DFT results

DFT (r2SCAN) run on monoclinic CrFeB8 (P21/c) finished: mass per unit volume = 4.42 g/cm^3, crystal binding energy relative to isolated atoms = 5.92 eV per atom, DOS at the Fermi level = 0.111 per eV per atom